First-principles data

Formula & Case & Theory & Remark & Result \\
\hline
P_Si at the Er$_3$Si$_5$(11-21)/Si(001) interface & impurity sheet density 1.69×10¹⁴ cm⁻² & r²SCAN & a lone dopant may differ; an idealized interface; this method failed its lab check & Schottky barrier height change for electrons relative to the clean interface -0.02 eV \\
HfNi$_2$Ga in contact with BAs(110) & - & r²SCAN & - & interfacial energy γ 0.89 J m⁻² \\